Relaxed structures from a DFT study of the aqueous equilibrium [Ti(C6H7O7)(OH)(H2O)3]²⁺ ⇌ [Ti(C6H6O7)(OH)(H2O)2]⁺ + H2O + H⁺; ligand, in any protonation state: citrate

They can include metastable forms and fragments. Learned potentials proposed many of the starting structures.

A dissolved species (6 C, 13 H, 11 O and 1 Ti atoms, charge +1, singlet), relaxed in B3LYP-D4 in a continuum of water:
31
pbc="F F F"
Ti 1.16 0.328 1.931
O 0.614 0.43 -0.256
C -0.546 -0.251 -0.74
C -1.545 0.72 -1.398
C -2.262 1.727 -0.542
O -2.243 1.792 0.679
O -2.996 2.551 -1.276
C -0.188 -1.268 -1.842
C 0.62 -2.485 -1.478
O 0.993 -3.257 -2.493
O 0.915 -2.837 -0.346
C -1.135 -0.932 0.517
O -0.475 -0.713 1.617
O -2.147 -1.613 0.443
H -1.029 1.26 -2.208
H -2.338 0.137 -1.891
H 0.33 -0.732 -2.654
H -1.119 -1.655 -2.287
O 2.545 1.359 1.449
O -0.103 1.956 2.171
O 2.172 -1.423 1.455
O 1.382 0.103 3.697
H -3.475 3.178 -0.698
H 0.706 -2.911 -3.358
H -0.932 1.915 1.621
H 2.818 1.713 0.587
H 3.101 -1.338 1.184
H 2.106 0.464 4.236
H 1.713 -1.99 0.778
H 0.283 2.839 2.05
H 1.074 0.934 -0.947

A dissolved species (6 C, 11 H, 10 O and 1 Ti atoms, charge +1, singlet), relaxed in B3LYP-D4 in a continuum of water:
28
pbc="F F F"
Ti 1.426 -0.65 -0.406
O 0.46 0.724 0.28
C -0.939 0.701 0.079
C -1.595 -0.154 1.179
C -0.957 -1.502 1.367
O 0.11 -1.859 0.855
O -1.628 -2.3 2.16
C -1.51 2.115 0.113
C -0.919 3.025 -0.935
O -0.32 2.65 -1.926
O -1.149 4.312 -0.67
C -1.145 0.003 -1.3
O -0.076 -0.659 -1.669
O -2.199 0.027 -1.91
H -2.669 -0.291 0.989
H -1.506 0.371 2.145
H -2.599 2.08 -0.053
H -1.354 2.554 1.109
O 2.795 0.169 -1.207
O 2.66 -1.17 1.183
O 1.797 -2.524 -1.308
H -1.159 -3.15 2.281
H -0.788 4.866 -1.389
H 3.662 -0.166 -1.492
H 2.426 -1.842 1.847
H 3.628 -1.136 1.114
H 2.501 -3.081 -0.932
H 1.048 -3.111 -1.507

A dissolved species (6 C, 11 H, 10 O and 1 Ti atoms, charge +1, singlet), relaxed in B3LYP-D4 in a continuum of water:
28
pbc="F F F"
Ti 0.27 1.861 -1.125
O -0.853 0.301 -0.315
C -0.401 -0.195 0.958
C -1.596 -0.722 1.76
C -2.444 -1.705 0.989
O -2.5 -1.747 -0.234
O -3.162 -2.497 1.769
C 0.669 -1.28 0.755
C 1.835 -0.87 -0.106
O 2.815 -1.751 -0.094
O 1.896 0.159 -0.774
C 0.224 1.04 1.655
O 0.451 2.031 0.85
O 0.488 1.024 2.849
H -1.255 -1.173 2.7
H -2.262 0.117 2.022
H 1.053 -1.615 1.73
H 0.219 -2.165 0.275
O -0.816 3.001 -1.526
O 1.985 2.902 -1.545
O 0.203 0.825 -2.917
H -1.441 -0.371 -0.74
H -3.74 -3.071 1.228
H 3.541 -1.463 -0.684
H 2.867 2.627 -1.24
H 1.999 3.863 -1.693
H -0.506 0.986 -3.562
H 0.461 -0.11 -2.986

A dissolved species (6 C, 15 H, 12 O and 1 Ti atoms, charge +1, singlet), relaxed in B3LYP-D4 in a continuum of water:
34
pbc="F F F"
Ti -0.518 2.78 0.417
O 2.571 -1.274 -0.668
C 1.231 -1.621 -0.369
C 1.127 -3.153 -0.564
C -0.144 -3.827 -0.117
O 0.044 -5.057 0.32
O -1.261 -3.318 -0.173
C 0.938 -1.239 1.104
C 0.925 0.258 1.339
O 0.034 0.88 0.632
O 1.684 0.817 2.139
C 0.328 -0.834 -1.359
O 0.834 0.004 -2.095
O -0.958 -1.076 -1.395
H 1.247 -3.392 -1.635
H 1.975 -3.61 -0.038
H -0.052 -1.613 1.405
H 1.702 -1.72 1.728
O -1.214 4.313 -0.21
O 0.622 2.616 -1.323
O 0.748 3.313 1.555
O -1.872 2.508 2.001
O -2.099 1.682 -0.623
H 2.546 -0.554 -1.325
H -1.769 4.598 -0.953
H -1.888 0.766 -0.888
H -2.819 2.442 1.789
H 0.737 1.706 -1.688
H -0.813 -5.472 0.546
H -1.212 -1.892 -0.851
H -2.532 2.104 -1.381
H 1.26 2.568 1.972
H -1.79 3.096 2.771
H 0.387 3.199 -2.064

A dissolved species with 12 outer waters (6 C, 35 H, 22 O and 1 Ti atoms, charge +1, singlet), relaxed in B3LYP-D4 in a continuum of water:
64
pbc="F F F"
Ti 0.756 0.533 0.084
O 0.052 2.06 0.816
C -1.34 2.268 0.702
C -2.073 1.523 1.838
C -1.694 0.071 1.944
O -0.702 -0.415 1.383
O -2.471 -0.667 2.682
C -1.665 3.757 0.766
C -0.998 4.57 -0.32
O -0.559 4.093 -1.356
O -0.965 5.863 -0.043
C -1.749 1.63 -0.656
O -0.855 0.798 -1.1
O -2.831 1.849 -1.192
H -3.164 1.607 1.729
H -1.808 1.994 2.8
H -2.753 3.906 0.671
H -1.376 4.155 1.75
O 2.091 1.135 -0.908
O 1.99 -0.166 1.538
O 0.716 -1.401 -0.741
H -2.135 -1.635 2.66
H -0.547 6.39 -0.797
H 2.828 0.682 -1.411
H 1.663 -0.942 2.085
H 2.897 -0.436 1.183
H 1.389 -2.032 -0.348
H -0.149 -1.905 -0.657
O -1.475 -3.04 2.385
H -1.487 -3.116 1.394
H -1.913 -3.832 2.733
O 2.36 -3.145 0.421
H 1.985 -3.068 1.335
H 2.278 -4.075 0.162
O 1.715 -1.47 -3.347
H 1.312 -1.533 -2.45
H 1.757 -2.382 -3.674
O 4.224 -1.111 0.487
H 3.796 -1.992 0.427
H 4.247 -0.801 -0.443
O -3.739 -1.832 -1.073
H -4.412 -2.485 -1.318
H -3.634 -1.25 -1.872
O -0.632 0.143 -3.824
H -0.664 0.419 -2.884
H 0.134 -0.463 -3.86
O -3.396 -0.082 -3.134
H -3.244 0.676 -2.524
H -2.518 -0.214 -3.547
O 0.081 7.347 -1.959
H 0.415 6.805 -2.694
H 0.856 7.841 -1.646
O 3.909 -0.28 -2.211
H 4.513 0.163 -2.827
H 3.255 -0.776 -2.763
O -1.42 -2.92 -0.345
H -2.294 -2.536 -0.644
H -1.324 -3.755 -0.828
O 1.242 -2.404 2.767
H 0.29 -2.644 2.746
H 1.583 -2.633 3.665
O 2.202 -3.038 5.251
H 3.028 -3.547 5.216
H 2.424 -2.252 5.776

A dissolved species with 12 outer waters (6 C, 35 H, 22 O and 1 Ti atoms, charge +1, singlet), relaxed in B3LYP-D4 in a continuum of water:
64
pbc="F F F"
Ti 0.511 0.574 0.356
O -0.621 1.869 0.975
C -1.983 1.79 0.608
C -2.732 0.882 1.601
C -2.107 -0.484 1.698
O -0.957 -0.722 1.297
O -2.835 -1.421 2.223
C -2.587 3.199 0.571
C -1.728 4.082 -0.31
O -1.588 3.871 -1.508
O -1.118 5.062 0.328
C -2.005 1.108 -0.793
O -0.849 0.623 -1.133
O -3.037 0.971 -1.442
H -3.792 0.781 1.327
H -2.692 1.338 2.604
H -3.601 3.148 0.149
H -2.641 3.597 1.591
O 1.88 1.553 -0.235
O 1.56 -0.077 1.973
O 0.981 -1.221 -0.598
H -2.323 -2.319 2.164
H -0.451 5.523 -0.287
H 2.78 1.252 -0.562
H 1.272 -0.944 2.373
H 2.552 -0.168 1.791
H 1.664 -1.798 -0.145
H 0.205 -1.837 -0.764
O 0.537 1.511 -3.515
H -0.053 1.192 -2.805
H 0.936 2.323 -3.134
O -3.249 -1.823 -1.865
H -3.2 -0.844 -1.854
H -3.371 -2.058 -2.798
O 0.714 6.068 -1.235
H 1.148 5.23 -1.539
H 1.396 6.548 -0.741
O 1.742 3.659 -2.061
H 1.774 3.014 -1.317
H 2.663 3.744 -2.353
O 2.662 -2.837 0.701
H 2.115 -2.945 1.517
H 2.81 -3.726 0.344
O 0.974 -2.578 2.822
H 0.096 -2.957 2.567
H 1.153 -2.88 3.725
O -1.431 -3.527 1.85
H -1.293 -3.455 0.874
H -1.793 -4.431 2.035
O -1.01 -2.957 -0.843
H -1.829 -2.543 -1.23
H -0.79 -3.693 -1.434
O 4.068 -0.548 1.342
H 3.829 -1.472 1.111
H 4.217 -0.123 0.47
O 2.398 -0.513 -2.989
H 1.819 0.229 -3.285
H 1.892 -0.892 -2.241
O 4.128 0.609 -1.236
H 4.749 1.242 -1.626
H 3.632 0.19 -1.991
O -2.45 -5.977 2.468
H -1.763 -6.635 2.662
H -2.976 -6.378 1.757

A dissolved species with 12 outer waters (6 C, 37 H, 23 O and 1 Ti atoms, charge +1, singlet), relaxed in B3LYP-D4 in a continuum of water:
67
pbc="F F F"
Ti 0.42 0.275 1.562
O -0.215 -0.145 -0.5
C -1.125 -1.191 -0.804
C -2.412 -0.608 -1.447
C -2.903 0.595 -0.686
O -3.388 0.498 0.444
O -2.718 1.741 -1.292
C -0.559 -2.198 -1.814
C 0.529 -3.151 -1.381
O 0.849 -4.085 -2.246
O 1.11 -3.111 -0.298
C -1.423 -1.841 0.568
O -0.843 -1.284 1.579
O -2.164 -2.82 0.653
H -2.188 -0.332 -2.485
H -3.193 -1.381 -1.443
H -0.178 -1.635 -2.683
H -1.386 -2.808 -2.2
O 1.345 1.625 0.741
O -1.28 1.388 1.891
O 1.859 -1.138 1.234
O 0.919 0.509 3.256
H -2.974 2.541 -0.706
H 0.291 -4.085 -3.106
H -2.133 1.109 1.492
H 1.396 1.714 -0.237
H 2.747 -0.814 0.898
H 0.999 1.363 3.768
H 1.568 -1.883 0.639
H -1.268 2.395 1.931
H 0.204 0.322 -1.281
O 1.076 2.905 4.449
H 1.344 3.418 3.645
H 1.787 3.028 5.096
O 3.241 -0.535 -2.331
H 3.665 -0.477 -1.442
H 3.954 -0.373 -2.967
O 1.45 4.025 1.997
H 1.533 3.187 1.477
H 2.143 4.622 1.678
O -3.118 -3.683 -3.948
H -3.292 -3.833 -2.984
H -3.307 -2.743 -4.092
O -1.302 4.006 2.044
H -1.467 4.122 3.014
H -0.347 4.215 1.925
O -3.528 -4.223 -1.306
H -4.457 -4.157 -1.037
H -3.034 -3.671 -0.655
O 4.171 -0.34 0.256
H 4.916 -0.933 0.538
H 4.423 0.558 0.521
O 6.11 -2.086 0.978
H 7.018 -1.781 0.823
H 6.084 -2.304 1.924
O -3.272 3.822 0.147
H -2.556 3.979 0.81
H -3.311 4.626 -0.393
O -1.418 4.092 4.78
H -2.052 3.456 5.146
H -0.546 3.634 4.817
O -0.507 -4.228 -4.425
H -1.465 -4.002 -4.274
H -0.193 -3.595 -5.089
O 1.279 1.264 -2.048
H 2.037 0.663 -2.284
H 1.056 1.777 -2.839

A dissolved species with 12 outer waters (6 C, 37 H, 23 O and 1 Ti atoms, charge +1, singlet), relaxed in B3LYP-D4 in a continuum of water:
67
pbc="F F F"
Ti 0.16 -0.007 2.172
O -0.189 -0.27 0.019
C -1.258 -1.085 -0.443
C -2.28 -0.252 -1.25
C -2.928 0.89 -0.509
O -3.363 0.783 0.636
O -3.016 2.004 -1.203
C -0.758 -2.179 -1.402
C 0.166 -3.239 -0.853
O 0.739 -4.016 -1.745
O 0.372 -3.436 0.341
C -1.888 -1.682 0.837
O -1.362 -1.258 1.948
O -2.808 -2.488 0.772
H -1.791 0.125 -2.157
H -3.099 -0.916 -1.57
H -0.265 -1.694 -2.258
H -1.624 -2.718 -1.819
O 1.559 1.037 1.627
O -1.199 1.556 2.107
O 1.328 -1.698 2.086
O 0.266 0.136 3.947
H -3.542 2.737 -0.695
H 0.498 -3.827 -2.73
H -2.071 1.339 1.713
H 2.053 0.955 0.79
H 2.298 -1.549 1.864
H 0.491 0.982 4.439
H 0.981 -2.379 1.456
H -0.911 2.446 1.728
H 0.275 0.249 -0.723
O 1.09 -6.286 -4.778
H 1.926 -6.334 -5.265
H 1.317 -6.53 -3.847
O 1.816 3.502 2.714
H 1.866 2.6 2.309
H 2.707 3.879 2.649
O -4.308 3.901 -0.077
H -3.801 4.309 0.679
H -5.139 3.584 0.311
O -0.469 3.369 -1.495
H -1.357 2.962 -1.553
H -0.467 4.083 -2.151
O -0.448 3.888 1.206
H -0.325 3.803 0.231
H 0.439 3.968 1.625
O -2.833 5.032 1.884
H -1.93 4.674 1.709
H -3.073 4.696 2.761
O 0.211 -3.784 -4.229
H 0.554 -4.663 -4.546
H 0.745 -3.113 -4.681
O 3.847 -1.217 1.505
H 4.306 -1.972 1.106
H 3.824 -0.528 0.804
O 3.545 0.769 -0.506
H 3.918 0.291 -1.265
H 4.132 1.533 -0.384
O 1.015 1.083 -1.813
H 0.595 1.973 -1.757
H 1.918 1.18 -1.452
O 0.921 2.445 5.107
H 1.251 2.943 4.321
H 0.142 2.936 5.411
O 1.5 -6.749 -2.083
H 1.316 -5.843 -1.764
H 2.412 -6.93 -1.807
